Relaxed structures from a DFT study of Ti on Hf's site next to interstitial H in HfSiO4 (I41/amd)

They can include metastable forms and reference structures, such as a clean host or a free molecule. Learned potentials proposed many of the starting structures, and made any amorphous part.

A periodic cell (HHf29O120Si30Ti, charge -2, net moment 1 μB), relaxed in DD-r2SCAN (26.9% exact exchange):
181
Lattice="9.8282 3.2761 8.9057 3.2761 -9.8282 -8.9057 -3.2761 9.8282 -8.9057" pbc="T T T"
O 0.005 1.221 -15.92
Si 0.001 0.018 -14.851
O 1.202 -3.273 -14.433
O 1.21 0.008 -13.784
Hf 3.286 0.002 -13.364
Si -0.007 3.278 -13.36
O 3.254 -2.068 -12.97
O 3.269 2.071 -12.938
O 0.006 2.063 -12.296
O -0.022 4.465 -12.269
Si 3.263 -3.275 -11.888
Hf 0.006 0.003 -11.878
Si 3.267 3.27 -11.861
O 2.074 0.003 -11.472
O 4.488 0 -11.478
O -2.065 6.548 -11.464
O 4.492 -3.277 -10.887
O 2.054 -3.275 -10.838
O 2.059 3.274 -10.795
O 4.48 3.27 -10.8
Si 3.278 -6.537 -10.396
Si 3.284 -0.017 -10.399
Hf -0.031 3.28 -10.387
Hf 6.549 3.272 -10.39
O 6.581 -1.183 -10.001
O -0.011 1.212 -9.979
O 6.545 1.218 -9.967
O -0.011 5.34 -9.959
O 3.279 -7.764 -9.346
O 3.272 -5.348 -9.335
O 3.275 -1.206 -9.337
O 3.282 1.208 -9.344
O 3.293 5.336 -9.3
Hf 3.28 -9.812 -8.904
Ti 3.245 -3.276 -8.94
Si 6.559 -0.001 -8.91
Hf 3.263 3.256 -8.897
Si -0.001 6.554 -8.905
O 5.332 -3.276 -8.667
O 1.187 -3.276 -8.537
O 1.184 3.269 -8.488
O 5.343 3.276 -8.486
O 7.758 3.277 -8.488
O 5.355 -6.528 -7.835
O 1.191 0.029 -7.841
O 5.358 -0.027 -7.837
O 7.77 0.027 -7.846
O -1.208 6.557 -7.835
O 1.209 6.552 -7.84
Hf 3.267 -6.493 -7.452
Hf 3.269 -0.061 -7.456
Si 6.33 -3.276 -7.374
Si -0.034 3.273 -7.43
Si 6.55 3.272 -7.419
Hf 3.278 6.546 -7.411
O 3.142 -4.521 -7.012
O 3.143 -2.032 -7.013
O 3.278 2.054 -7.016
O 9.83 2.079 -7.008
O 3.269 4.472 -6.999
H 4.902 -3.276 -6.688
O -0.02 2.07 -6.354
O 6.552 2.066 -6.353
O -0.009 4.484 -6.365
O 0.008 8.624 -6.363
O 6.661 -4.508 -6.32
O 6.661 -2.045 -6.32
O 6.545 4.479 -6.349
Si 3.46 -3.276 -6.009
Hf 6.553 -6.529 -5.93
Hf 0.011 -0.001 -5.941
Hf 6.556 -0.024 -5.933
Si 3.274 3.254 -5.943
Hf -0.004 6.553 -5.939
Hf 6.558 6.554 -5.936
O 4.481 -6.519 -5.516
O 2.061 0.032 -5.511
O 4.487 -0.031 -5.517
O 8.624 0.021 -5.518
O 2.067 6.548 -5.522
O 4.481 6.547 -5.528
O 8.606 6.522 -5.508
O 2.153 -3.276 -4.896
O 2.065 3.261 -4.879
O 4.483 3.26 -4.876
O 8.621 3.284 -4.875
O 2.086 9.836 -4.876
O 8.643 -3.276 -4.829
O 4.484 -3.277 -4.703
Si 3.275 0 -4.457
Hf -0.003 3.278 -4.46
Hf 6.55 3.273 -4.454
Si 3.277 6.548 -4.453
Hf 6.568 -3.277 -4.433
Si 9.829 0.007 -4.45
O -0.024 5.346 -4.063
O 6.557 -5.345 -4.01
O 6.568 -1.208 -4.009
O -0.009 1.206 -4.037
O 6.558 1.208 -4.028
O 6.526 5.343 -4.029
O 6.548 7.758 -4.035
O 9.833 -5.348 -3.384
O 3.263 -1.188 -3.366
O 9.829 -1.205 -3.389
O 3.291 1.212 -3.389
O 9.829 1.218 -3.39
O 3.286 5.329 -3.407
O 3.288 7.767 -3.408
Hf 3.281 -3.277 -2.983
Hf 9.835 -3.272 -2.968
Si 0.002 -0.002 -2.971
Si 6.566 0.006 -2.954
Hf 3.274 3.279 -2.97
Si 6.534 6.553 -2.96
Hf 3.298 9.82 -2.976
O 11.9 -3.279 -2.566
O 1.205 3.276 -2.57
O 5.348 3.263 -2.556
O 7.758 3.288 -2.553
O 5.356 9.844 -2.557
O 5.351 -3.278 -2.496
O 7.769 -3.283 -2.533
O 1.208 0.007 -1.902
O 5.354 0.003 -1.891
O 7.77 0.008 -1.886
O 7.741 6.545 -1.898
O 5.33 6.559 -1.885
Si 6.566 -3.283 -1.46
Hf 3.281 -0.002 -1.488
Hf 9.864 0.002 -1.463
Si 6.551 3.28 -1.484
Hf 3.233 6.552 -1.461
Si 6.555 9.832 -1.489
O 9.827 -4.491 -1.068
O 3.272 -2.061 -1.055
O 9.82 -2.08 -1.072
O 3.265 2.059 -1.064
O 9.817 2.081 -1.075
O 3.301 4.458 -1.093
O 6.573 -2.072 -0.396
O 6.56 2.072 -0.417
O 6.532 4.485 -0.412
O 6.545 8.627 -0.414
O 6.569 11.042 -0.42
Si 9.824 -3.283 -0.001
Hf 6.569 0 0.008
Si 3.281 3.275 -0.003
Si 9.819 3.283 -0.004
Hf 6.446 6.556 0.024
O 2.074 0.005 0.417
O 4.492 0.005 0.419
O 8.618 -0.001 0.439
O 8.58 6.548 0.42
O 4.393 6.553 0.464
O 8.619 -3.278 1.069
O 11.023 -3.305 1.068
O 4.491 3.249 1.062
O 8.611 3.277 1.064
Si 3.283 0.008 1.482
Si 9.863 -0.001 1.472
Hf 6.546 3.277 1.487
Hf 6.548 9.836 1.485
O 6.558 -1.209 1.909
O 6.564 1.207 1.9
O 6.53 5.344 1.911
O 6.53 7.765 1.91
O 9.851 -1.209 2.548
O 9.852 1.208 2.545
O 3.279 1.211 2.553
Si 6.58 0.002 2.973
Si 6.538 6.555 2.974
O 5.351 3.259 3.39
O 7.764 3.276 3.386
O 7.792 0.007 4.03
O 7.763 6.553 4.023
Hf 9.918 -0.001 4.425
Si 6.559 3.272 4.455
O 9.845 2.069 4.865
O 6.559 2.068 5.524
O 8.621 3.268 7.002

A periodic cell (HHf29O120Si30Ti, charge +1), relaxed in r2SCAN:
181
Lattice="9.8719 3.2906 8.956 3.2906 -9.8719 -8.956 -3.2906 9.8719 -8.956" pbc="T T T"
O -0.001 1.223 -16.002
Si 0 0.005 -14.927
O 1.217 -3.293 -14.51
O 1.213 0.002 -13.846
Hf 3.289 -0.016 -13.423
Si 0.002 3.296 -13.434
O 3.295 -2.088 -12.986
O 3.289 2.061 -13.015
O 0.001 2.078 -12.363
O 0.009 4.508 -12.356
Si 3.315 -3.298 -11.899
Hf -0.001 0.003 -11.941
Si 3.292 3.276 -11.941
O 2.076 -0.034 -11.513
O 4.51 -0.041 -11.51
O -2.078 6.585 -11.527
O 2.081 3.268 -10.86
O 4.504 3.272 -10.862
O 2.089 -3.307 -10.814
O 4.515 -3.299 -10.808
Si 3.288 -6.524 -10.445
Si 3.291 -0.076 -10.438
Hf 0.007 3.293 -10.448
Hf 6.582 3.296 -10.448
O 6.605 -1.228 -10.033
O -0.007 1.211 -10.036
O 6.573 1.213 -10.03
O 0.002 5.368 -10.033
O 3.29 -7.735 -9.362
O 3.28 -5.276 -9.377
O 3.283 -1.324 -9.373
O 3.297 1.143 -9.358
O 3.285 5.353 -9.375
Hf 3.29 -9.852 -8.958
Ti 3.092 -3.332 -8.962
Si 6.6 -0.001 -8.964
Hf 3.292 3.269 -8.961
Si 0 6.583 -8.955
O 1.241 -3.297 -8.539
O 1.217 3.283 -8.538
O 5.366 3.286 -8.544
O 7.796 3.296 -8.54
O 5.314 -3.052 -8.433
H 5.142 -2.083 -8.402
O 5.359 -6.574 -7.881
O 5.363 -0.131 -7.907
O 1.206 -0.004 -7.882
O 7.796 0.02 -7.875
O -1.215 6.58 -7.878
O 1.213 6.582 -7.878
Hf 3.287 -6.571 -7.46
Hf 3.261 -0.008 -7.459
Si 0.004 3.293 -7.459
Si 6.579 3.29 -7.467
Hf 3.288 6.573 -7.47
Si 6.662 -3.283 -7.41
O 3.273 -4.475 -7.11
O 3.237 -2.084 -7.082
O 3.298 2.067 -7.05
O 9.877 2.085 -7.051
O 3.289 4.496 -7.053
O 6.559 -4.52 -6.405
O 6.659 -2.071 -6.359
O -0.001 2.078 -6.386
O 6.562 2.066 -6.4
O 0.003 4.507 -6.379
O 6.585 4.501 -6.388
O -0.003 8.653 -6.376
Hf 6.58 -6.605 -5.969
Si 3.282 -3.288 -5.995
Hf 6.59 0.009 -5.956
Si 3.291 3.285 -5.974
Hf 0.001 6.579 -5.959
Hf 6.584 6.579 -5.977
O 4.503 -6.565 -5.56
O 2.073 0.003 -5.555
O 4.502 -0.018 -5.568
O 2.077 6.576 -5.557
O 4.511 6.576 -5.563
O 8.662 6.598 -5.559
O 8.658 0.013 -5.549
O 2.08 -3.302 -4.903
O 4.51 -3.283 -4.93
O 8.653 -3.305 -4.89
O 2.078 3.285 -4.893
O 4.505 3.289 -4.895
O 8.655 3.285 -4.897
O 2.078 9.87 -4.891
Hf 6.579 -3.296 -4.451
Si 3.292 -0.003 -4.481
Si 9.876 0.002 -4.479
Hf -0.001 3.299 -4.473
Hf 6.579 3.296 -4.477
Si 3.297 6.578 -4.495
O 6.58 -5.378 -4.061
O 6.573 -1.214 -4.054
O -0.003 1.226 -4.059
O 6.57 1.215 -4.062
O 6.595 5.37 -4.067
O 6.587 7.8 -4.067
O 0.006 5.37 -4.036
O 9.87 -5.368 -3.399
O 3.289 -1.215 -3.404
O 9.869 -1.212 -3.401
O 3.296 1.214 -3.407
O 9.882 1.211 -3.395
O 3.3 5.369 -3.407
O 3.298 7.79 -3.413
Hf 3.286 -3.289 -2.989
Hf 9.872 -3.293 -2.984
Si -0.001 0.011 -2.984
Si 6.568 0.003 -2.982
Hf 3.286 3.283 -2.99
Si 6.599 6.586 -2.994
Hf 3.291 9.879 -2.993
O 5.365 -3.295 -2.574
O 7.792 -3.293 -2.566
O 11.945 -3.263 -2.562
O 1.215 3.321 -2.56
O 5.359 3.307 -2.565
O 7.792 3.285 -2.57
O 5.365 9.878 -2.569
O 1.213 0.021 -1.905
O 5.36 0.004 -1.901
O 7.787 0.003 -1.909
O 5.38 6.582 -1.921
O 7.804 6.587 -1.907
Hf 3.318 6.582 -1.558
Si 6.576 -3.299 -1.489
Hf 3.287 0.002 -1.488
Hf 9.847 0 -1.514
Si 6.578 3.293 -1.492
Si 6.581 9.881 -1.492
O 9.871 -4.5 -1.079
O 3.287 -2.074 -1.078
O 9.871 -2.067 -1.074
O 3.292 2.095 -1.084
O 9.871 2.068 -1.07
O 3.253 4.544 -1.045
O 6.578 -2.081 -0.417
O 6.577 2.077 -0.416
O 6.581 4.51 -0.417
O 6.574 8.663 -0.416
O 6.584 11.098 -0.418
Si 9.869 -3.287 -0.003
Hf 6.575 -0.001 0.005
Si 3.284 3.301 0.001
Si 9.862 3.29 -0.002
Hf 6.598 6.584 -0.002
O 2.076 0.006 0.418
O 4.503 -0.004 0.421
O 8.679 0.003 0.406
O 4.478 6.555 0.389
O 8.659 6.588 0.421
O 8.657 -3.294 1.073
O 11.087 -3.279 1.072
O 4.5 3.29 1.076
O 8.651 3.294 1.078
Si 3.288 -0.007 1.498
Si 9.87 0.002 1.501
Hf 6.577 3.29 1.492
Hf 6.588 9.882 1.492
O 6.586 -1.217 1.907
O 6.584 1.212 1.907
O 6.572 5.372 1.906
O 6.561 7.796 1.907
O 9.879 -1.214 2.562
O 3.287 1.208 2.572
O 9.883 1.22 2.564
Si 6.582 -0.003 2.985
Hf 9.864 3.3 2.989
Si 6.579 6.583 2.988
O 5.363 3.289 3.403
O 7.792 3.293 3.402
O 7.799 0.001 4.059
O 7.794 6.587 4.063
Hf 9.875 0.005 4.482
Si 6.578 3.291 4.479
O 9.872 2.084 4.897
O 6.581 2.076 5.556
O 8.659 3.305 7.052

A periodic cell (HHf29O120Si30Ti, net moment 1 μB), relaxed in r2SCAN:
181
Lattice="9.8719 3.2906 8.956 3.2906 -9.8719 -8.956 -3.2906 9.8719 -8.956" pbc="T T T"
O -0.002 1.222 -16.005
Si 0 0.01 -14.928
O 1.218 -3.295 -14.506
O 1.214 0.004 -13.848
Hf 3.288 -0.014 -13.421
Si 0.002 3.293 -13.439
O 3.304 -2.087 -12.998
O 3.293 2.069 -13.016
O 0.001 2.078 -12.361
O 0.006 4.506 -12.359
Si 3.313 -3.299 -11.905
Hf 0.001 -0.001 -11.939
Si 3.294 3.285 -11.943
O 2.079 -0.008 -11.52
O 4.509 -0.013 -11.519
O -2.077 6.581 -11.524
O 2.079 -3.307 -10.855
O 2.08 3.286 -10.866
O 4.508 3.289 -10.867
O 4.532 -3.3 -10.838
Hf 0.009 3.293 -10.452
Si 3.287 -6.573 -10.444
Si 3.293 -0.03 -10.437
Hf 6.583 3.296 -10.45
O 6.606 -1.224 -10.033
O -0.005 1.219 -10.032
O 6.575 1.215 -10.031
O 0 5.367 -10.033
O 3.29 -7.804 -9.383
O 3.279 -5.379 -9.364
O 3.297 -1.231 -9.357
O 3.297 1.204 -9.375
O 3.286 5.361 -9.372
Hf 3.291 -9.864 -8.953
Ti 3.158 -3.33 -8.968
Si 6.605 0.002 -8.963
Hf 3.293 3.278 -8.956
Si 0 6.582 -8.956
O 1.172 -3.303 -8.55
O 1.216 3.289 -8.538
O 5.367 3.29 -8.542
O 7.795 3.288 -8.539
O 5.349 -3.05 -8.436
H 5.139 -2.09 -8.401
O 5.368 -6.592 -7.875
O 5.378 -0.105 -7.895
O 1.2 0.008 -7.877
O 7.805 0.018 -7.877
O -1.215 6.578 -7.879
O 1.213 6.58 -7.878
Hf 3.285 -6.553 -7.485
Hf 3.263 -0.022 -7.478
Si 0.004 3.292 -7.459
Si 6.58 3.291 -7.465
Hf 3.288 6.577 -7.468
Si 6.677 -3.278 -7.408
O 3.281 -4.501 -7.06
O 3.299 2.067 -7.051
O 3.26 -2.063 -7.039
O 9.877 2.081 -7.043
O 3.291 4.499 -7.047
O 6.565 -4.517 -6.405
O 6.667 -2.068 -6.355
O -0.003 2.077 -6.385
O 6.569 2.069 -6.397
O 0.004 4.506 -6.383
O 6.579 4.5 -6.385
O -0.003 8.651 -6.38
Hf 6.574 -6.604 -5.971
Si 3.285 -3.29 -5.99
Hf 6.59 0.013 -5.953
Si 3.293 3.281 -5.975
Hf 0.002 6.577 -5.955
Hf 6.589 6.584 -5.978
O 4.508 -6.576 -5.555
O 2.073 0.006 -5.552
O 4.511 -0.004 -5.56
O 2.08 6.575 -5.557
O 4.512 6.576 -5.563
O 8.656 6.588 -5.555
O 8.662 0.012 -5.547
O 2.08 -3.298 -4.893
O 4.511 -3.283 -4.912
O 8.654 -3.307 -4.891
O 2.079 3.284 -4.895
O 4.506 3.285 -4.894
O 8.655 3.289 -4.896
O 2.074 9.868 -4.89
Si 3.295 -0.002 -4.485
Si 9.878 0.002 -4.47
Hf 0 3.293 -4.472
Hf 6.581 3.297 -4.477
Si 3.299 6.577 -4.494
Hf 6.577 -3.292 -4.449
O 6.58 -5.371 -4.064
O -0.003 1.214 -4.061
O 6.581 1.218 -4.058
O 6.59 5.368 -4.065
O 6.587 7.799 -4.062
O 6.58 -1.211 -4.05
O 0.016 5.366 -4.047
O 9.872 -5.367 -3.401
O 3.294 -1.213 -3.404
O 9.869 -1.217 -3.402
O 3.296 1.213 -3.406
O 9.882 1.217 -3.397
O 3.307 5.365 -3.41
O 3.304 7.791 -3.414
Hf 3.285 -3.29 -2.994
Hf 9.875 -3.288 -2.983
Si 0.001 0.001 -2.984
Si 6.584 0.006 -2.976
Hf 3.281 3.281 -2.991
Si 6.596 6.583 -2.992
Hf 3.288 9.88 -2.995
O 5.364 -3.293 -2.569
O 7.79 -3.296 -2.566
O 11.948 -3.295 -2.575
O 1.213 3.289 -2.571
O 5.357 3.306 -2.564
O 7.79 3.292 -2.571
O 5.364 9.875 -2.568
O 1.217 0.001 -1.91
O 5.365 0.007 -1.907
O 7.797 0.005 -1.903
O 5.378 6.58 -1.92
O 7.803 6.584 -1.908
Hf 3.308 6.583 -1.556
Si 6.577 -3.295 -1.488
Hf 3.29 0 -1.491
Hf 9.887 0 -1.477
Si 6.577 3.294 -1.493
Si 6.58 9.874 -1.492
O 9.872 -4.508 -1.077
O 3.29 -2.075 -1.077
O 9.858 -2.083 -1.082
O 3.293 2.093 -1.085
O 9.859 2.082 -1.077
O 3.251 4.542 -1.045
O 6.573 -2.078 -0.417
O 6.573 2.081 -0.416
O 6.582 4.511 -0.418
O 6.576 8.656 -0.418
O 6.585 11.087 -0.414
Si 9.866 -3.292 -0.002
Hf 6.578 0.001 0
Si 3.285 3.299 0.001
Si 9.861 3.294 -0.001
Hf 6.601 6.582 -0.004
O 2.077 0 0.418
O 4.501 -0.003 0.418
O 8.632 0.003 0.429
O 4.497 6.553 0.394
O 8.66 6.587 0.421
O 8.651 -3.293 1.071
O 11.075 -3.297 1.079
O 4.503 3.295 1.073
O 8.648 3.294 1.077
Si 3.289 -0.008 1.497
Si 9.856 -0.001 1.494
Hf 6.577 3.289 1.494
Hf 6.59 9.88 1.497
O 6.573 -1.219 1.912
O 6.569 1.215 1.912
O 6.576 5.37 1.907
O 6.564 7.795 1.909
O 9.858 -1.213 2.575
O 3.293 1.206 2.573
O 9.864 1.215 2.573
Si 6.577 -0.002 2.985
Hf 9.869 3.291 2.989
Si 6.58 6.582 2.989
O 5.362 3.293 3.402
O 7.791 3.292 3.402
O 7.791 0.002 4.062
O 7.796 6.587 4.059
Hf 9.874 0.002 4.474
Si 6.577 3.293 4.477
O 9.872 2.076 4.896
O 6.578 2.077 5.553
O 8.657 3.285 7.047

A periodic cell (HHf29O120Si30Ti, charge -2, net moment 1 μB), relaxed in r2SCAN:
181
Lattice="9.8719 3.2906 8.956 3.2906 -9.8719 -8.956 -3.2906 9.8719 -8.956" pbc="T T T"
O 0.005 1.228 -16.012
Si 0.001 0.018 -14.935
O 1.209 -3.288 -14.516
O 1.217 0.008 -13.86
Hf 3.3 0.003 -13.44
Si -0.007 3.293 -13.436
O 3.269 -2.075 -13.043
O 3.283 2.079 -13.013
O 0.007 2.07 -12.365
O -0.022 4.487 -12.337
Si 3.277 -3.289 -11.955
Hf 0.006 0.003 -11.945
Si 3.282 3.285 -11.928
O 2.081 0.004 -11.539
O 4.51 0.001 -11.545
O -2.072 6.576 -11.532
O 2.061 -3.289 -10.895
O 4.511 -3.292 -10.942
O 2.067 3.289 -10.854
O 4.502 3.285 -10.859
Si 3.293 -6.568 -10.455
Si 3.298 -0.015 -10.458
Hf -0.031 3.295 -10.446
Hf 6.578 3.286 -10.448
O 6.611 -1.19 -10.06
O -0.011 1.22 -10.038
O 6.574 1.225 -10.025
O -0.011 5.362 -10.017
O 3.294 -7.803 -9.397
O 3.287 -5.372 -9.385
O 3.29 -1.211 -9.387
O 3.297 1.217 -9.396
O 3.308 5.358 -9.351
Hf 3.295 -9.856 -8.955
Ti 3.259 -3.291 -8.995
Si 6.589 -0.001 -8.96
Si -0.001 6.583 -8.955
Hf 3.278 3.271 -8.947
O 5.356 -3.29 -8.718
O 1.192 -3.291 -8.588
O 1.192 3.284 -8.538
O 5.364 3.291 -8.536
O 7.795 3.292 -8.538
O 5.378 -6.556 -7.877
O 1.198 0.031 -7.883
O 5.38 -0.028 -7.879
O 7.807 0.026 -7.889
O -1.215 6.586 -7.877
O 1.217 6.581 -7.882
Hf 3.282 -6.522 -7.496
Hf 3.283 -0.061 -7.5
Si -0.033 3.288 -7.472
Si 6.579 3.286 -7.461
Hf 3.293 6.576 -7.453
Si 6.359 -3.291 -7.414
O 3.152 -4.542 -7.057
O 3.152 -2.04 -7.058
O 3.294 2.061 -7.058
O 9.874 2.086 -7.049
O 3.284 4.495 -7.04
H 4.922 -3.29 -6.728
O 6.693 -4.529 -6.353
O 6.694 -2.052 -6.353
O -0.02 2.078 -6.388
O 6.581 2.072 -6.387
O -0.008 4.506 -6.399
O 6.574 4.5 -6.383
O 0.008 8.66 -6.396
Hf 6.582 -6.557 -5.963
Si 3.476 -3.291 -6.046
Hf 0.011 -0.001 -5.975
Hf 6.585 -0.024 -5.965
Si 3.289 3.268 -5.977
Hf -0.004 6.582 -5.973
Hf 6.587 6.582 -5.969
O 4.508 -0.034 -5.551
O 8.661 0.021 -5.551
O 2.074 6.577 -5.555
O 4.503 6.577 -5.561
O 4.502 -6.545 -5.55
O 2.068 0.031 -5.545
O 8.642 6.552 -5.541
O 2.161 -3.291 -4.924
O 8.68 -3.291 -4.855
O 2.072 3.276 -4.905
O 4.505 3.275 -4.901
O 8.657 3.298 -4.9
O 2.093 9.879 -4.902
O 4.506 -3.291 -4.729
Hf 6.599 -3.291 -4.455
Si 3.289 -0.001 -4.482
Si 9.873 0.007 -4.474
Hf -0.002 3.292 -4.486
Hf 6.579 3.288 -4.479
Si 3.291 6.577 -4.478
O -0.009 1.213 -4.061
O 6.587 1.215 -4.053
O -0.023 5.368 -4.087
O 6.555 5.365 -4.054
O 6.577 7.794 -4.06
O 6.586 -5.366 -4.034
O 6.598 -1.215 -4.032
O 9.877 -5.37 -3.401
O 3.278 -1.196 -3.383
O 9.873 -1.213 -3.406
O 3.306 1.219 -3.407
O 9.874 1.225 -3.407
O 3.298 5.351 -3.424
O 3.3 7.803 -3.424
Hf 3.296 -3.291 -2.999
Hf 9.88 -3.286 -2.985
Si 0.002 -0.002 -2.988
Si 6.594 0.006 -2.971
Hf 3.289 3.293 -2.987
Si 6.564 6.583 -2.976
Hf 3.313 9.863 -2.993
O 11.951 -3.295 -2.583
O 1.213 3.29 -2.586
O 5.37 3.278 -2.572
O 7.795 3.303 -2.569
O 5.378 9.887 -2.573
O 5.373 -3.292 -2.511
O 7.805 -3.298 -2.549
O 1.215 0.006 -1.911
O 5.375 0.003 -1.9
O 7.806 0.009 -1.894
O 5.353 6.588 -1.894
O 7.779 6.574 -1.908
Si 6.595 -3.297 -1.467
Hf 3.295 -0.002 -1.497
Hf 9.906 0.002 -1.47
Si 6.58 3.295 -1.492
Hf 3.249 6.581 -1.469
Si 6.584 9.875 -1.498
O 9.871 -4.513 -1.076
O 3.287 -2.068 -1.063
O 9.863 -2.088 -1.08
O 3.28 2.066 -1.072
O 9.86 2.089 -1.083
O 3.317 4.479 -1.101
O 6.602 -2.078 -0.396
O 6.589 2.079 -0.418
O 6.562 4.507 -0.412
O 6.575 8.663 -0.414
O 6.599 11.092 -0.421
Si 9.868 -3.298 -0.001
Hf 6.597 0.001 0.008
Si 3.296 3.289 -0.003
Si 9.862 3.298 -0.004
Hf 6.475 6.585 0.024
O 2.081 0.004 0.417
O 4.514 0.005 0.42
O 8.652 -0.001 0.44
O 8.617 6.578 0.42
O 4.417 6.582 0.465
O 8.655 -3.293 1.078
O 11.074 -3.321 1.076
O 4.513 3.264 1.07
O 8.647 3.292 1.071
Si 3.297 0.008 1.491
Si 9.905 -0.001 1.48
Hf 6.576 3.291 1.496
Hf 6.577 9.879 1.493
O 6.586 -1.216 1.918
O 6.593 1.215 1.909
O 6.558 5.365 1.921
O 6.559 7.802 1.919
O 9.895 -1.216 2.564
O 3.293 1.219 2.569
O 9.895 1.216 2.561
Si 6.609 0.002 2.99
Si 6.568 6.584 2.991
O 5.373 3.273 3.408
O 7.801 3.29 3.403
O 7.8 6.582 4.048
O 7.829 0.007 4.055
Hf 9.963 -0.001 4.449
Si 6.588 3.287 4.48
O 9.889 2.076 4.89
O 6.588 2.076 5.558
O 8.657 3.282 7.043
